| crystal | symmetry | functional | E<sub>mix</sub> (ref. AgAuP<sub>2</sub>O<sub>4</sub> and AgAuAs<sub>2</sub>O<sub>4</sub>, both Pm) [meV atom⁻¹] |
|---|---|---|---|
| Ag<sub>2</sub>AsAu<sub>2</sub>O<sub>8</sub>P<sub>3</sub> | Pm | rev-vdW-DF2 | 15.56 |
| Ag2Au2As3PO8 | Pm | rev-vdW-DF2 | 5.580 |